Crystal; Symmetry; System; expt.; Method; Result
orthorhombic TiNb2Mo3; Amm2; -; -; AM05; density of states within about 0.2 eV of the Fermi energy 0.987 states/eV per atom
cubic Pd13Te3; Fd-3m; substitutional Ni impurity at the Pd site (Ni_Pd) (next to 1 Te), 1 in every 26 substituted; -; r²SCAN+rVV10; density of states within about 0.4 eV of the Fermi energy 0.592 states/eV per atom
rhombohedral Ni3Au3Te8; R-3m; substitutional Ga impurity at the Au site (Ga_Au) (4-fold site), 1 in every 6 substituted; -; DFT (r2SCAN); substitution energy -0.20 eV
α-K2Bi8Se13; -; -; K2Bi8Se13 (β, P21/m): optical gap 0.54 eV (approximate value, optical); DFT (r2SCAN); "computed max. energy gap near E_F 1.126 eV; computed energy of the lowest unoccupied state relative to the highest occupied state 1.126 eV"